Simulation summary

Within DFT-r2SCAN, the Σ7 (21-30)[0001] symmetric tilt grain boundary in hcp Re is found to have a largest interstitial void radius, measured to the nearest nucleus of 2.01 Å.
A Zn atom (bonded to 4 O at 1.93 to 1.98 Å) in amorphous In-Zn oxide (In:Zn = 1:1) (defect-free, quenched sample 4) was studied in DFT-r2SCAN (remark: such values missed their lab check; a learned potential made the glass), where its ⁶⁷Zn quadrupole coupling constant (C_Q) equals 18.0 MHz and its quadrupolar asymmetry parameter η$_{Q}$ equals 0.51.
the gas-phase dissociative ionization e⁻ + GaFI2 → GaFI + I⁺ + 2 e⁻ was studied in r²SCAN-D4//ωB97X-D3(BJ) (remark: not checked against measurements), where its thermochemical onset at 0 K equals 13.18 eV.
Hf$_{0.5}$Zr$_{0.5}$O$_{2}$:La (Pca2₁, 6.25% cation-site substitution, 1.56% of O sites vacant for charge balance) ((001) film at +3% biaxial strain, one quasi-random Hf15Zr15La2O63 cell) was studied in DFT (LDA) (remark: not checked against measurements), where its average clamped static dielectric constant equals 27.3, its static dielectric constant perpendicular to the film plane at constant strain equals 27.8, its mean electronic dielectric constant equals 5.27, its low-frequency dielectric constant along [100], the long axis, at constant strain equals 22.9, its ε$_{b}$ at fixed strain (static) equals 31.1 and its static dielectric tensor component ε$_{33}$ at fixed strain, with 3 along the polar axis c equals 27.8.
Within rev-vdW-DF2, the reaction Al(N(CH3)2)2F* → Al(N(CH3)2)F* + N(CH3)2* on Al-terminated γ-TiAl(110) (remark: this method missed its lab check) is found to have an activation energy from the adsorbed reactant of 0.97 eV and a TS energy vs. gas-phase reactant of -1.95 eV.
Within ωB97M-V//ωB97X-D3(BJ), the gas-phase dissociative electron attachment e⁻ + MoCp2(OMe)2 → MoCp2(OMe)⁻ + OCH3 (remark: not checked against measurements) is found to have a thermochemical onset at 0 K of 1.48 eV.
the gas-phase dissociative ionization e⁻ + SnCpCl3 → SnCl3⁺ + Cp + 2 e⁻ was studied in r²SCAN-D4//ωB97X-D3(BJ) (remark: not checked against measurements), where its thermochemical onset at 0 K equals 10.76 eV.
V$_{\mathrm{Ta}}$ in hexagonal TaSi$_{2}$ (No. 180) was studied in RPBE + dilute-defect thermodynamics (remark: the same calculation in r2SCAN missed its lab check on diffusion in compounds), where its Arrhenius formation energy at 300 °C at exact stoichiometry equals 1.77 eV, its effective formation energy at 300 °C with 0.2 at.% excess Si equals 0.00 eV and its effective formation energy at 300 °C with 0.2 at.% excess Ta equals 3.83 eV.
Within ωB97M(2)//PBE0-D3(BJ), the gas-phase reaction MoO(NMe2)4 → MoO(NMe2)3 + NMe2 (remark: not checked against measurements) is found to have a bond dissociation enthalpy (BDE) at 298 K of 163.5 kJ/mol.
Within r²SCAN+rVV10, P on Se's site in cristobalite-like GeSe2 (I-42d) is found to have a phosphorus Bader net charge at a total defect charge of +1 of -0.11 e, a phosphorus Bader net charge at a total defect charge of 0 of -0.26 e and a phosphorus Bader net charge at a total defect charge of -1 of -0.49 e.
the gas-phase dissociative electron attachment e⁻ + ZrCpCl2 → ZrCl2 + Cp⁻ was studied in CCSD(T)//ωB97X-D3(BJ) (remark: not checked against measurements), where its thermochemical onset at 0 K equals 3.10 eV.
Within scalar-relativistic MP2, a free pair of neutral indium atoms (lowest electronic state found, classical scattering by the repulsive part of the potential, by centre-of-mass energy) (remark: not checked against measurements) is found to have a transport cross-section σ$_{tr}$ at E = 100 eV of 5.43 Å² and a transport cross-section σ$_{tr}$ at E = 300 eV of 3.57 Å².
the surface of amorphous InGaZnO$_{4}$, initially clean, with HF adsorbed at an areal density of 0.9 nm⁻² (1.16 nm² cell) was studied in HSE06//r²SCAN+rVV10 (remark: one patch of a glass that a learned potential made), where its vacuum potential energy step change from the unmodified surface, relative to the deep-slab potential equals -0.63 eV.
Within ωB97M-V/SMD//B3LYP-D4, the second transition state in the aqueous cleavage of the Ge-O bond of Ge(OH)2F-OSiH3 (a cluster model of SiGe's oxide) by HF2⁻ (3 further explicit waters, etchant at 1 mol/L, associative path; at this point: Ge-F forms and H transfer) is found to have a Wiberg bond order between the central Ge and the leaving O of 0.65, an IAO charge on the central Ge atom of 1.77 e, an IAO charge on the leaving O of -1.00 e and a Wiberg bond index of the forming Ge–F bond of 0.15.
SiMe2Cl2 adsorbed on α-quartz SiO2(0001) with 9.7 geminal silanols per nm² (coverage 0.70 per nm², intact) was studied in r²SCAN+rVV10, where its substrate deformation energy E$_{def}$,sub equals 0.01 eV, its adsorbate deformation energy equals 0.00 eV, its interaction energy between the deformed adsorbate and the deformed surface equals -0.40 eV and its nonlocal dispersion contribution to the adsorption energy equals -0.25 eV.
The reaction H2O(g) → OH* + H* (dissociative adsorption; OH goes to the Ga atom and H to the N atom) at two bonded surface atoms (bare Ga and bare N) on bare GaN(11-20) (1.14 nm² cell) was studied in rev-vdW-DF2//r²SCAN+rVV10 (remark: r2SCAN+rVV10 missed its lab check on barriers), where its activation barrier relative to the adsorbed state equals 1.10 eV, its saddle-point energy relative to the separated reactants equals -0.32 eV and its energy barrier of the reverse step equals 1.17 eV.
the reaction CO* → C* + O* on Ni/Si-terminated NiSi(111) precovered with 13.0 Si per nm² (1.16 nm² cell) was studied in optB88-vdW//rev-vdW-DF2 (remark: not checked against measurements; the surface itself rearranges), where its energy of reaction with all species adsorbed separately equals -1.60 eV.
Within optB88-vdW on rev-vdW-DF2 geometries, an ordered monolayer of the phosphonic acid C8H19O3P (R-PO(OH)2 → RPO3* + H2, R = octyl) on clean Mo(110) (4.77 molecules per nm², 1 per cell) (remark: not checked against measurements) is found to have a SAM formation energy per molecule vs the unfunctionalized surface and gas-phase precursor (negative if exothermic) of -4.17 eV.
Within rev-vdW-DF2, the reaction Ru(acac)3* + O* → Ru(acac)2* + CH3C(O)2CHC(CH3)O* on Ru(10-11) (acac: acetylacetonate) (remark: this method puts whole depositions too far uphill; close to its periodic image, so may depend on the cell's size) is found to have an energy of reaction with all species adsorbed separately of 0.18 eV.
The reaction Y-O + HF → Y-F + H-O of one molecule with one Y-O bond in amorphous Y2Si2O7 (lowest found in a search over such bonds) was studied in rev-vdW-DF2 on r²SCAN+rVV10 geometries (remark: the same calculation in r2SCAN+rVV10 missed its lab check on reaction energies; a learned potential made the glass; the search is unsure in glasses with a metal; the attacked bond doesn't fully break), where its reaction energy ΔE referenced to the isolated molecule and the bare glass, negative if favorable equals -2.04 eV.
Cu$_{\mathrm{Si}}$ in diamond cubic Si (No. 227) (in its lowest form at each charge) was studied in DFT-HSE06 (remark: the spin is unsure; a charge isn't stable at this strain), where its (-1/-2) transition level above the valence band maximum under -2% biaxial (001) in-plane strain, for the lowest-energy orientation equals 0.971 eV and its (-1/-2) transition level above the valence band maximum under +2% biaxial (001) in-plane strain, for the lowest-energy orientation equals 0.926 eV.
Within r²SCAN with half a core hole, an O atom (neighbours Ga at 1.94 Å (which has 5 O), Zn at 2.05 Å (4 O), In at 2.21 Å (5 O), In at 2.23 Å (6 O); 2.57 Å from the defect) at an O vacancy (charge +2; the missing O was bonded to 3 In and 1 Zn; nearest metals Zn at 2.1 Å, In at 2.4 Å, In at 2.7 Å, In at 2.8 Å and Ga at 3.2 Å) in amorphous InGaZnO_x (In/Ga/Zn molar ratio 4/1/1) (remark: such values missed their lab check; a learned potential made the glass; includes a lasting rearrangement of the glass) is found to have a defect-induced shift of the same atom's O K-edge onset of -0.22 eV and an O K-edge absorption centroid shift relative to the same atom without the defect of -0.03 eV.
Within harmonic transition-state theory on RPBE//rev-vdW-DF2, NH$_{3}$(ads) → NH$_{2}$(ads) + H(ads) on acetylacetonate-covered Rh(111) (1.3 ligands/nm²) (1.57 nm² cell, acac: acetylacetonate) is found to have a decadic logarithm of the forward rate coefficient in s⁻¹ at 200 °C of -0.8, a decadic logarithm of the forward rate coefficient in s⁻¹ at 300 °C of 1.6, a decadic logarithm of the forward rate coefficient in s⁻¹ at 400 °C of 3.4 and a log10 of the reverse rate constant in s⁻¹ at 300 °C, per site at unit coverages of 4.6.
wz-AlN with a cation-site Sc concentration of 8.33% ((0001) film at +2% biaxial strain, one quasi-random Al44Sc4N48 cell, single domain) was studied in DFT-r2SCAN (remark: not checked against measurements), where its effective piezoelectric coefficient d$_{33}$,f of a clamped film along the film normal equals 7.84 pm/V.
H$_{\mathrm{P}}$ in zinc-blende InP (No. 216) (neutral, H relaxed off the site, like an interstitial beside a vacancy) was studied in r²SCAN + T-matrix (remark: not checked against measurements), where its frequency of resonant phonon scattering equals 3.0 THz.
aqueous Ge-O scission with the HF/H$_{3}$O⁺ pair as the etchant (Ge(OH)F$_{2}$-OGe(OH)$_{3}$ cluster for GeO$_{2}$) (3 further explicit waters, etchant at 1 mol/L, its parts already together, associative path) was studied in ωB97M-V/C-PCM//B3LYP-D4 (remark: this method missed its lab check), where its Gibbs free energy of the reactant complex relative to the separated reactants at 25 °C equals 52.2 kJ/mol, its relative free energy ΔG of the adduct IM1 at 25 °C (separated reactants taken as zero) equals 5.8 kJ/mol, its Gibbs free energy of TS2 (Ge–O bond formation) relative to the separated reactants at 25 °C equals 29.7 kJ/mol, its relative Gibbs energy of the adduct INT2 (25 °C, separated reactants as zero) equals -2.8 kJ/mol, its ΔG(separated reactants → adduct IM3) at 25 °C equals -9.3 kJ/mol and its G$_{rel}$ of TS4 (Ge-O scission, H transfer, T = 25 °C, isolated reactants as zero) equals 22.5 kJ/mol.
Al$_{\mathrm{Si}}$-C$_{\mathrm{N}}$ in β-Si$_{3}$N$_{4}$ (charge +1, spin 1/2, on the N site with 3 Si at a mean 1.73 Å, about C1 symmetry, nucleus: Si with 3 N at 1.71 to 1.73 Å and 1 C at 1.93 Å, 1.93 Å from the atom with the most spin, the lower in isotropic coupling's size of 2 such) was studied in DFT-HSE06, where its integrated spin magnetization in the atom's Voronoi volume equals 0.008 electrons, its s-projected spin magnetization within the atom's PAW sphere equals -0.001 electrons, its N$_{p}$↑ − N$_{p}$↓ in the atom's PAW sphere equals 0.001 electrons and its d-orbital spin population in the atom's PAW sphere equals 0.004 electrons.
gaseous VS (name: vanadium monosulfide) was studied in CCSD(T)//ωB97X-D3(BJ) (remark: not checked against measurements; a ground state's spin is unsure), where its adiabatic electron affinity equals 1.27 eV and its negative-ion vertical detachment energy equals 1.36 eV.
Within B2GP-PLYP-D3(BJ)//ωB97X-D3(BJ), the gas-phase DEA pathway of Mo(C$_{2}$H$_{4}$)(CO)$_{2}$ with Mo(C$_{2}$H$_{4}$)(CO)⁻ as the ionic fragment and CO as the neutral fragment (remark: not checked against measurements; a ground state's spin is unsure) is found to have a thermochemical onset at 0 K of 1.46 eV.
Within ωB97X-D3(BJ), gaseous InH2(NMe3) (name: dihydrido(trimethylamine)indium) is found to have an energy of zero-point vibrations of 3.665 eV.
Within r²SCAN+rVV10, a freestanding (011)-oriented HfO$_{2}$ thin film 8 cation layers thick, cut from the ferroelectric orthorhombic Pca2_1 phase (polar axis c, with 1 × (NH2⁻ added on the positive face and H⁺ added on the negative face) per 37 Å² cell) (remark: the same calculation in HSE06 missed its lab check; sensitive to the arrangement of H; the k-mesh can miss a band edge) is found to have a bulk-referenced ionization potential of the positively polarized surface of 7.16 eV and an ionization energy (IE) from the bulk VBM at the face with negative polarization charge of 6.19 eV.
The reaction OH* + aniline → NHPh* + H2O (surface group's replacement) on hydroxylated monoclinic ZrO$_{2}$(-111) with 4.5 bridging OH/nm² (1.33 nm² cell) was studied in transition-state theory on ωB97M-V//r²SCAN+rVV10 (remark: not checked against measurements; the barrier may be largely the molecule's release from another site; the product isn't quite the equation's; the products lie above the transition state), where its log10 of the rate coefficient in s⁻¹ for crossing the barrier out of the adsorbed state at 100 °C equals 9.3, its log10 of the rate coefficient in s⁻¹ for crossing the barrier out of the adsorbed state at 200 °C equals 10.0, its log10 of the rate coefficient in s⁻¹ for crossing the barrier out of the adsorbed state at 300 °C equals 10.4 and its log10 of the rate coefficient in s⁻¹ for crossing the barrier out of the adsorbed state at 400 °C equals 10.7.